First-principles data

crystal	space group	system	theory	result
beta-Ga2O3	-	(N_O–Ca_Ga) defect complex, +3 charge state, on 6-fold gallium and 3-fold oxygen sites, in C1 symmetry	r2SCAN	mean distance from N to 2 O neighbours (for the defect's N) 1.361 Å; net spin moment 1 μB
rutile SnO2	P42/mnm	In on Sn's site next to N on O's site, charge +3, C1 symmetry	PBEsol at r2SCAN's lattice	mean distance from N to 2 O neighbours (for the defect's N) 1.353 Å